Computed values

formula; space group; method; result
YAgW2O8; C2/m; r2SCAN; "mean Ag on-site force constant 42 N/m; mean Y on-site force constant 193 N/m; mean W on-site force constant 796 N/m; mean O on-site force constant 256 N/m"
orthorhombic barium germanate; -; r2SCAN; "mean Ba on-site force constant 86 N/m; mean Ge on-site force constant 585 N/m; mean O on-site force constant 229 N/m"
monoclinic SnGe2As3; C2/m; r2SCAN+rVV10; "mean Sn on-site force constant 174 N/m; mean Ge on-site force constant 173 N/m; mean As on-site force constant 136 N/m"
Mn3Fe2Ge3O12 garnet; -; r2SCAN+U; "mean Mn on-site force constant 88 N/m; mean Fe on-site force constant 261 N/m; mean Ge on-site force constant 566 N/m; mean O on-site force constant 232 N/m"
Ca2TaN3; Cmc21; r2SCAN; "mean Ca on-site force constant 138 N/m; mean Ta on-site force constant 614 N/m; mean N on-site force constant 239 N/m"
Dy2TiO5; Pnma; r2SCAN; "mean Dy on-site force constant 224 N/m; mean Ti on-site force constant 495 N/m; mean O on-site force constant 205 N/m"
hexagonal YVO3; P63cm; r2SCAN+U; "mean Y on-site force constant 250 N/m; mean V on-site force constant 259 N/m; mean O on-site force constant 175 N/m"
orthorhombic FeAlTiO5; Cmc21; r2SCAN+U; "mean Fe on-site force constant 285 N/m; mean Al on-site force constant 279 N/m; mean Ti on-site force constant 399 N/m; mean O on-site force constant 241 N/m"
tetragonal ordered Hg0.5Cd0.5Se; P-4m2; r2SCAN+rVV10; "mean Hg on-site force constant 67 N/m; mean Cd on-site force constant 87 N/m; mean Se on-site force constant 113 N/m"
cubic EuIrP; P213; r2SCAN; "mean Eu on-site force constant 80 N/m; mean Ir on-site force constant 227 N/m; mean P on-site force constant 225 N/m"
orthorhombic CsHoCoSe3; Cmcm; r2SCAN+rVV10; "mean Cs on-site force constant 30 N/m; mean Ho on-site force constant 122 N/m; mean Co on-site force constant 119 N/m; mean Se on-site force constant 105 N/m"
MgCr2SnSe6; R3; r2SCAN; "mean Mg on-site force constant 77 N/m; mean Cr on-site force constant 137 N/m; mean Sn on-site force constant 141 N/m; mean Se on-site force constant 115 N/m"
trigonal BiSiTe3; P-31m; r2SCAN+rVV10; "mean Bi on-site force constant 76 N/m; mean Si on-site force constant 198 N/m; mean Te on-site force constant 89 N/m"
trigonal SrPtSbO6; P312; r2SCAN; "mean Sr on-site force constant 86 N/m; mean Pt on-site force constant 688 N/m; mean Sb on-site force constant 441 N/m; mean O on-site force constant 208 N/m"
monoclinic Y2Fe2Si2C; C2/m; r2SCAN; "mean Y on-site force constant 137 N/m; mean Fe on-site force constant 247 N/m; mean Si on-site force constant 158 N/m; mean C on-site force constant 243 N/m"
tetragonal Fe2Co3; I4/mmm; r2SCAN; "mean Fe on-site force constant 195 N/m; mean Co on-site force constant 186 N/m"
wurtzite ZnS; P63mc; r2SCAN; "mean Zn on-site force constant 112 N/m; mean S on-site force constant 157 N/m"
hexagonal Ca5(PO4)3F (calcium fluoride phosphate); P63/m; r2SCAN; "mean Ca on-site force constant 126 N/m; mean P on-site force constant 1039 N/m; mean O on-site force constant 331 N/m; mean F on-site force constant 73 N/m"
monoclinic TlSrF5; C2/c; r2SCAN; "mean Tl on-site force constant 269 N/m; mean Sr on-site force constant 104 N/m; mean F on-site force constant 90 N/m"
monoclinic MgWO4 (magnesium tungstate); P2/c; r2SCAN; "mean Mg on-site force constant 160 N/m; mean W on-site force constant 759 N/m; mean O on-site force constant 272 N/m"
SrPdAsO6; P312; r2SCAN; "mean Sr on-site force constant 87 N/m; mean Pd on-site force constant 603 N/m; mean As on-site force constant 386 N/m; mean O on-site force constant 222 N/m"
trigonal Pb2CdI6; P-31m; r2SCAN+rVV10; "mean Pb on-site force constant 56 N/m; mean Cd on-site force constant 44 N/m; mean I on-site force constant 44 N/m"
tetragonal Zr9S2; I41/amd; r2SCAN; "mean Zr on-site force constant 130 N/m; mean S on-site force constant 149 N/m"
orthorhombic ZrCr2; Cmcm; r2SCAN; "mean Zr on-site force constant 108 N/m; mean Cr on-site force constant 119 N/m"